Crystal & Space group & Case & Method & Remark & Substitution energy [eV] \\
\hline
titanium trisulfide (TiS$_{3}$) & P2$_{1}$/m & substitutional Pt on the Ti site, 1 of 8 replaced & rVV10 & - & 4.24 \\
ZrNi2Si2 & I4/mmm & Cr substituting for Zr, 1 in 5 & r2SCAN+rVV10 & doubtful: it includes the strain energy of another functional's geometry & 3.15 \\
Ta2NbN3 & P63/mmc & Pb substituting for Ta, 1 in 16 & SevenNet-l3i5 (machine-learned potential) & - & 5.19 \\
Pd$_{9}$Al$_{2}$Bi & P4/mmm & substitutional Ag on the Pd site (site 1 of 4), 1 of 36 replaced & DFT-HSE06 & - & 0.75 \\